DFT results

With r2SCAN+D3(BJ), we obtain for Ta2CO (P3m1, #156) a ρλ along the c-axis of 104.6 10⁻¹⁶ Ω m². Calculations on Zr3Sc3Ru2Pt4 (I4/mmm) with SG4 yield an average volume per atom of 17.3 Å3/atom. Calculations on CaYbCo4Ge4 (Cmmm, #65) with PBEsol (remark: doubtful: it relaxed to a cell whose proportions differ from the given one's by over 8%) yield an E_f of -0.56 eV atom⁻¹. Calculations on CdInPSe (R3m) (-1.5% uniaxial strain along [0001]) with MVS yield a theoretical energy band gap of 1.78 eV. With RPA@r2SCAN, we obtain for In2SiS (R-3m, #166) an E_f of -0.09 eV atom⁻¹. Calculations on VMoSi2C4 (P3m1, #156) (on the lattice of WMoSi2C4) with HSE06 yield a density of electronic states g(E) within roughly 0.2 eV on either side of the Fermi level of 0.265 states/eV per atom. Calculations on YTiMoIr2 (I-4m2, #119) with PBEsol yield an E_f of -0.54 eV atom⁻¹. With HSE06, we obtain for TaS (P63/mmc) a density of electronic states g(E) within roughly 0.2 eV on either side of the Fermi level of 0.468 states/eV per atom and a mean Fermi speed of 7.615 10⁵ m/s. Calculations on HfTeH2 (R-3m) with PET-OMAD-S+D3(BJ) (machine-learned potential) yield an E_f of -0.61 eV atom⁻¹. Calculations on WPt2 (Cmcm, #63) with r²SCAN yield an E_f of -0.34 eV atom⁻¹. With PBEsol, we obtain for Zn3CdP8 (P1) a low-frequency dielectric constant of 11.2. Calculations on La2Fe2Al2C (C2/m, #12) with SevenNet-l3i5 (machine-learned potential) yield a VRH shear modulus G of 30.96 GPa, a Hill-averaged Young's modulus of 83.42 GPa, a polycrystalline Poisson's ratio ν (Hill average) of 0.347, a longitudinal wave velocity of the polycrystalline aggregate of 4.764 km s⁻¹, a polycrystalline shear wave velocity of 2.306 km s⁻¹ and an elastic Debye temperature θD of 291.4 K. With SevenNet-0 (machine-learned potential), we obtain for BaMnSb (P4/nmm) (remark: not the ground state) a lowest zone-centre optic mode frequency (negative when imaginary) of 42.93 cm-1. Calculations on HfPt3S8 (P-3m1) with rVV10 yield a lowest zone-centre optic mode frequency (negative when imaginary) of 22.01 cm-1. With r²SCAN, we obtain for As2O2Se (I4/mmm) (remark: without LO-TO splitting) a maximum zone-center phonon frequency (no LO-TO splitting) of 444 cm-1. Calculations on Sn2ZnN (C2/m, #12) with PET-MAD-S 1.6 (machine-learned potential) yield an average volume per atom of 18.0 Å3/atom. Calculations on MnSn4 (Im-3m) with HSE06 yield an E_f of 0.11 eV atom⁻¹. Calculations on SnPb3Cl4I4 (P1, #1) with rVV10 (remark: doubtful: it relaxed to a cell whose proportions differ from the given one's by over 8%) yield a longitudinal wave velocity of the polycrystalline aggregate of 2.320 km s⁻¹, a polycrystalline shear wave velocity of 1.015 km s⁻¹ and an elastic Debye temperature θD of 103.6 K. Calculations on Sr2TeBr2 (R-3m, #166) with rVV10 yield an E_f of -2.14 eV atom⁻¹. With r²SCAN, we obtain for FePtNi10 (C2/m, #12) (-1.6% uniaxial strain along [010]) a total magnetic moment per atom of 0.90 Bohr magnetons per atom. Calculations on SnP (C2/m, #12) with RS-DDH yield a theoretical energy band gap of 0.59 eV. Calculations on Rb2HfCl4Br2 (I4/m) with r²SCAN yield a theoretical energy band gap of 4.15 eV. With r2SCAN+SOC, we obtain for Mg2CuSi2 (P4/mbm, #127) an average volume per atom of 16.4 Å3/atom. With PBEsol, we obtain for CuGaW2O6 (R3, #146) (+0.8% biaxial strain in the (0001) plane) an average volume per atom of 10.5 Å3/atom.